Simulation summary

bare Ge(100), with buckled dimers (p(2×2)), surface Ge atom (bonded to 3 Ge, and to Cl of the adsorbate; 0.6 Å below the adsorbate-free surface's top heavy atom; one of 3 alike) beside reacted GeCl4 (split into Cl2Ge (on Ge) and 2 × Cl (on Ge)), coverage 0.78 per nm² by r²SCAN+rVV10 (remark: other products may be lower) => minimum bond distance r$_{min}$(Ge–Ge) 2.43 angstrom, maximum Ge–Ge bond length 2.52 angstrom, d(Ge–Cl_ads) 2.44 angstrom